## tetragonal CsCu$_2$Hf$_2$N$_4$Rb (I-42m), biaxially strained by +1.5% in the (001) plane, cell otherwise fixed
PET-OMAD-S (machine-learned potential) results
strain energy: 6.009 meV/atom
average in-plane normal stress (+ tensile, − compressive): 3.397 GPa

## Hg2Zn2SeTe3 (Pm), +2% biaxial strain in the (001) plane, other dimensions held
Stillinger-Weber (force field) results
strain energy: 8.375 meV/atom
average in-plane normal stress (+ tensile, − compressive): 2.219 GPa

## Ti6AlSiC4 (P-6m2), -3% uniaxial strain along [11-20]
PET-OMAD-S (machine-learned potential) results
strain energy: 10.17 meV/atom
σ$_{uniaxial}$ (tensile > 0): -9.143 GPa

## trigonal Ge$_3$Si$_8$Sn (P3m1), biaxially strained by +2.4% in the (0001) plane, cell otherwise fixed
MACE-MPA-0 (machine-learned potential) results
strain energy: 13.73 meV/atom
average in-plane normal stress (+ tensile, − compressive): 3.898 GPa

## HfPtS4 (P2/m), +1.6% biaxial strain in the (100) plane
PBE+D3(BJ) results
strain energy: 4.421 meV/atom
average in-plane normal stress (+ tensile, − compressive): 2.274 GPa

## cubic double perovskite GaO$_6$SbSr$_2$, +2% isotropic strain within the (110) plane
PBEsol results
strain energy: 8.954 meV/atom
average in-plane normal stress (+ tensile, − compressive): 6.035 GPa

## In5PAs4 (I-4), +2% biaxial strain in the (001) plane, other dimensions held
r2SCAN+D3(BJ)-ATM results
strain energy: 8.965 meV/atom
average in-plane normal stress (+ tensile, − compressive): 2.490 GPa

## galena (lead sulfide), +0.75% uniaxial deformation along [001]
PBE results
strain energy: 0.565 meV/atom
σ$_{uniaxial}$ (tensile > 0): 0.875 GPa

## monoclinic AlEuP$_2$Zn (P2$_1$/m), +0.75% uniaxial deformation along [010]
SevenNet-0 (machine-learned potential) results
strain energy: 0.223 meV/atom
σ$_{uniaxial}$ (tensile > 0): 0.472 GPa

## orthorhombic N$_5$V$_4$Zr (Immm), +2.4% uniaxial deformation along [100]
PBEsol results
remark: doubtful
strain energy: 6.178 meV/atom

## rhombohedral GaInSeTe (R3m), biaxially strained by +1.5% in the (0001) plane, cell otherwise fixed
PBE+D3(BJ) results
strain energy: 3.041 meV/atom
average in-plane normal stress (+ tensile, − compressive): 1.140 GPa

## monoclinic LuO$_7$ScSi$_2$ (C2), -1.5% uniaxial deformation along [100]
SevenNet-l3i5 (machine-learned potential) results
strain energy: 1.917 meV/atom
σ$_{uniaxial}$ (tensile > 0): -3.297 GPa

## orthorhombic ordered Hf$_{0.25}$Ti$_{0.75}$N (Cmmm), +1% isotropic strain within the (100) plane
PET-OMat-S (machine-learned potential) results
strain energy: 3.068 meV/atom
average in-plane normal stress (+ tensile, − compressive): 4.768 GPa

## orthorhombic Ba$_3$O$_7$Ti$_2$ (Fmm2), -1% isotropic strain within the (001) plane
PBEsol results
strain energy: 2.805 meV/atom
average in-plane normal stress (+ tensile, − compressive): -2.970 GPa

## GeSc$_2$Te$_4$, isolated sheet, uniaxial ε = +2.4% along the shortest lattice translation
PET-OMat-S (machine-learned potential) results
strain energy: 2.917 meV/atom
uniaxial stress (tension positive): 1.776 N/m

## trigonal ordered Ti$_{0.5}$Zr$_{0.5}$S$_2$ (P-3m1), biaxially strained by +2.4% in the (0001) plane, cell otherwise fixed
CHGNet 0.3.0+D3(BJ) (machine-learned potential) results
strain energy: 9.426 meV/atom
average in-plane normal stress (+ tensile, − compressive): 3.585 GPa

## orthorhombic Br$_5$CsIPdRb (Imm2), +3% [010]/[100] shear strain
PBEsol results
strain energy: 0.614 meV/atom
shear component of the stress tensor: 0.199 GPa

## MoSe$_2$ (molybdenum diselenide), isolated sheet, -1.2% in-plane uniaxial strain perpendicular to the shortest lattice vector
SevenNet-0 (machine-learned potential) results
strain energy: 0.895 meV/atom
uniaxial stress (tension positive): -0.741 N/m

## NaLiTa2O4 (P-3m1), +1.6% biaxial strain in the (0001) plane
PET-OMat-S (machine-learned potential) results
strain energy: 8.122 meV/atom
average in-plane normal stress (+ tensile, − compressive): 7.497 GPa

## Pb2SSe (R-3m), +1.5% biaxial strain in the (0001) plane
PW91 results
strain energy: 2.830 meV/atom
average in-plane normal stress (+ tensile, − compressive): 1.077 GPa

## orthorhombic AgRb$_2$Sb (Cmcm), +0.8% isotropic strain within the (100) plane
PBEsol results
strain energy: 0.560 meV/atom
average in-plane normal stress (+ tensile, − compressive): 0.323 GPa

## cubic CsSnBr3 (Pm-3m), +2.4% biaxial strain in the (001) plane, other dimensions held
PBEsol results
remark: doubtful
strain energy: 7.391 meV/atom

## cubic Cl$_6$CsKTe (F-43m), +2% uniaxial deformation along [110]
PET-MAD-S 1.6 (machine-learned potential) results
strain energy: 0.612 meV/atom
σ$_{uniaxial}$ (tensile > 0): 0.308 GPa

## hexagonal CInScTa (P6$_3$mc), -0.8% isotropic strain within the (0001) plane
PET-OMAD-S (machine-learned potential) results
strain energy: 1.639 meV/atom
average in-plane normal stress (+ tensile, − compressive): -2.059 GPa

## hexagonal ordered Ta$_{0.5}$Nb$_{0.5}$N (P-62m), +3% [1-100]/[0001] shear strain
SevenNet-0 (machine-learned potential) results
strain energy: 4.496 meV/atom
shear component of the stress tensor: 4.336 GPa

## rhombohedral ScAlO$_3$ (scandium aluminate) (R3c), -0.8% isotropic strain within the (0001) plane
rigid-ion Morse (force field) results
strain energy: 1.971 meV/atom
average in-plane normal stress (+ tensile, − compressive): -3.971 GPa

## orthorhombic CdHg$_2$Te$_5$Zn$_2$ (Imm2), +0.75% uniaxial deformation along [100]
PBEsol results
strain energy: 0.256 meV/atom
σ$_{uniaxial}$ (tensile > 0): 0.348 GPa

## PtAgCuAl (Pmmm), +3.6% uniaxial strain along [001], other dimensions held
PET-OMat-S (machine-learned potential) results
strain energy: 10.51 meV/atom
σ$_{uniaxial}$ (tensile > 0): 6.008 GPa

## monoclinic AsBi$_4$ITe$_4$ (C2/m), biaxially strained by +3% in the (100) plane, cell otherwise fixed
PET-OMat-S+D3(BJ) (machine-learned potential) results
strain energy: 15.34 meV/atom
average in-plane normal stress (+ tensile, − compressive): 2.278 GPa

## ThAl2 (P6/mmm), +2.4% uniaxial strain along [0001], other dimensions held
MACE-MPA-0 (machine-learned potential) results
strain energy: 3.803 meV/atom
σ$_{uniaxial}$ (tensile > 0): 2.224 GPa

## Ge3Si5C4 (Pm), -1.6% biaxial strain in the (100) plane
r2SCAN results
remark: doubtful
strain energy: 5.079 meV/atom

## Se (P3121), +1.5% shear strain between [11-20] and [1-100]
PBE+D3(BJ) results
strain energy: 0.227 meV/atom
shear component of the stress tensor: 0.195 GPa